| crystal | system | theory | ECN of Er | average bond length of Er [angstrom] | ECN of Hf | average bond length of Hf [angstrom] | ECN of Zr | average bond length of Zr [angstrom] |
|---|---|---|---|---|---|---|---|---|
| Er-doped polar orthorhombic Hf0.5Zr0.5O2 (Pca2₁) with Er on 6.25% of cation sites and charge-compensating vacancies on 1.56% of O sites | (111)-oriented film at +2% biaxial strain, single Hf15Zr15Er2O63 special quasirandom structure | r2SCAN+rVV10 | 6.3 | 2.264 | 6.6 | 2.141 | 6.5 | 2.149 |